Simulation summary

* wurtzite Ga₀.₇₅Sc₀.₂₅N containing 8.33 at.% aluminum relative to total cations, zero external stress, single Ga₃₂Sc₁₂Al₄N₄₈ SQS cell, concerted ferroelectric switching via layered hexagonal geometry: r²SCAN+rVV10 spontaneous polarization (half the charge switched along c) 121.0 μC/cm², mean travel of the anions relative to the cations 1.199 Å, effective charge of an anion over its travel -3.00 e
* wurtzite AlN with Mg on 8.33% of the cation sites and O on 8.33% of the anion sites, stress-free, one quasi-random Al44Mg4N44O4 cell, uniform polarization reversal through the layered hexagonal structure: DFT (PBEsol) spontaneous polarization (half the charge switched along c) 127.5 μC/cm²
* wurtzite AlN with Gd on 16.7% of the cation sites, (0001) film at -3% biaxial strain, one quasi-random Al40Gd8N48 cell, uniform polarization reversal through the layered hexagonal structure: r²SCAN+rVV10 spontaneous polarization (half the charge switched along c) 136.6 μC/cm², mean travel of the anions relative to the cations 1.305 Å, effective charge of an anion over its travel -2.89 e
* wurtzite GaN containing 8.33 at.% gadolinium relative to total cations, biaxially strained (+2%) (0001) film, single Ga₄₄Gd₄N₄₈ SQS, coherent polarization reversal through the layered hexagonal phase: DFT (PBEsol) spontaneous polarization (half the charge switched along c) 118.9 μC/cm²
* wurtzite GaN with Gd on 33.3% of the cation sites, stress-free, one quasi-random Ga32Gd16N48 cell, uniform polarization reversal through the layered hexagonal structure: DFT (PBEsol) spontaneous polarization (half the charge switched along c) 107.4 μC/cm²
* wurtzite GaN with Sc on 33.3% of the cation sites, (0001) film at -1% biaxial strain, one quasi-random Ga32Sc16N48 cell, uniform polarization reversal through the layered hexagonal structure: r²SCAN+rVV10 spontaneous polarization (half the charge switched along c) 121.7 μC/cm², mean travel of the anions relative to the cations 1.240 Å, effective charge of an anion over its travel -2.97 e
* Zn,O-codoped wurtzite Al₀.₇₅Sc₀.₂₅N with 4.17% of the cation sites occupied by Zn and 4.17% of the anion sites by O, zero external stress, single Al₃₄Sc₁₂Zn₂N₄₆O₂ SQS cell, concerted ferroelectric switching via layered hexagonal geometry: r²SCAN+rVV10 spontaneous polarization (half the charge switched along c) 116.2 μC/cm², mean travel of the anions relative to the cations 1.110 Å, effective charge of an anion over its travel -2.94 e
* wurtzite Al₀.₈₃Sc₀.₁₇N containing 4.17 at.% yttrium relative to total cations, zero external stress, single Al₃₈Sc₈Y₂N₄₈ SQS cell, concerted ferroelectric switching via layered hexagonal geometry: DFT (PBEsol) spontaneous polarization (half the charge switched along c) 119.2 μC/cm²
* wurtzite AlN containing 8.33 at.% boron relative to total cations, biaxially strained (-3%) (0001) film, single Al₄₄B₄N₄₈ SQS, coherent polarization reversal through the layered hexagonal phase: DFT (r2SCAN) spontaneous polarization (half the charge switched along c) 152.8 μC/cm²
* wurtzite AlN containing 50 at.% scandium relative to total cations, zero external stress, single Al₂₄Sc₂₄N₄₈ SQS cell, concerted ferroelectric switching via layered hexagonal geometry: DFT (r2SCAN) spontaneous polarization (half the charge switched along c) 85.9 μC/cm²
* wurtzite GaN with Gd on 16.7% of the cation sites, (0001) film at +3% biaxial strain, one quasi-random Ga40Gd8N48 cell, uniform polarization reversal through the layered hexagonal structure: DFT (r2SCAN) spontaneous polarization (half the charge switched along c) 108.0 μC/cm²
* wurtzite Al₀.₆₇Sc₀.₃₃N containing 16.7 at.% boron relative to total cations, zero external stress, single Al₂₄Sc₁₆B₈N₄₈ SQS cell, concerted ferroelectric switching via layered hexagonal geometry: DFT (LDA) spontaneous polarization (half the charge switched along c) 100.0 μC/cm²
* wurtzite GaN containing 50 at.% yttrium relative to total cations, zero external stress, single Ga₂₄Y₂₄N₄₈ SQS cell, concerted ferroelectric switching via layered hexagonal geometry: DFT (LDA) spontaneous polarization (half the charge switched along c) 83.9 μC/cm²
* wurtzite ZnO with Mg on 25% of the cation sites, with the dopants confined to every second basal plane, stress-free, Zn36Mg12O48 cell, uniform polarization reversal through the layered hexagonal structure: DFT (PBEsol) spontaneous polarization (half the charge switched along c) 83.1 μC/cm²
* wurtzite Ga0.75Sc0.25N with compensating vacancies on 4.17% of the cation sites and compensating vacancies on 4.17% of the N sites, stress-free, one quasi-random Ga34Sc12N46 cell, uniform polarization reversal through the layered hexagonal structure: DFT (r2SCAN) (remark: includes an atom's hop to another site) spontaneous polarization (half the charge switched along c) 120.5 μC/cm²
* polar orthorhombic Hf₀.₅Zr₀.₅O₂ (space group Pca2₁), film orientation (001), biaxial strain +3%, one Hf₁₆Zr₁₆O₆₄ SQS, switching path: uniform, via tetragonal: DFT (LDA) (remark: not checked against measurements; the tetragonal structure is no minimum here, so the path may pass by others) spontaneous polarization (half the charge switched along c) 46.6 μC/cm²